r2SCAN meta-GGA predicts that Ca3Ni7Ga2 [R-3m] has a zz component of the Ga electric-field-gradient tensor in its principal axis system of -8.51 ×10²¹ V/m², an electric field gradient asymmetry η at the gallium nucleus of 0.00, an absolute value of eQV_zz/h at the gallium nucleus of 35.2 MHz and a position of the highest-frequency peak in the gallium NQR spectrum of 17.6 MHz. r2SCAN+rVV10 gives AgLuBaSe$_{2}$S [Cmcm, orthorhombic] a zz component of the Ag electric-field-gradient tensor in its principal axis system of -1.04 ×10²¹ V/m², an electric field gradient asymmetry η at the silver nucleus of 0.20, a zz component of the Ba electric-field-gradient tensor in its principal axis system of 1.75 ×10²¹ V/m², an electric field gradient asymmetry η at the barium nucleus of 0.73, an absolute value of eQV_zz/h at the barium nucleus of 9.97 MHz and a position of the highest-frequency peak in the barium NQR spectrum of 5.41 MHz. r2SCAN meta-GGA predicts that MgGaO$_{4}$B [Pnma, orthorhombic] has a zz component of the Mg electric-field-gradient tensor in its principal axis system of 0.70 ×10²¹ V/m², an electric field gradient asymmetry η at the magnesium nucleus of 0.77, an absolute value of eQV_zz/h at the magnesium nucleus of 3.38 MHz, a position of the highest-frequency peak in the magnesium NQR spectrum of 0.928 MHz, a zz component of the Ga electric-field-gradient tensor in its principal axis system of 4.86 ×10²¹ V/m² and an electric field gradient asymmetry η at the gallium nucleus of 0.41. r2SCAN meta-GGA gives KCdZn$_{2}$B$_{2}$O$_{6}$F [P$\bar{3}$1c, trigonal] a zz component of the F electric-field-gradient tensor in its principal axis system of 8.62 ×10²¹ V/m² and an electric field gradient asymmetry η at the fluorine nucleus of 0.00.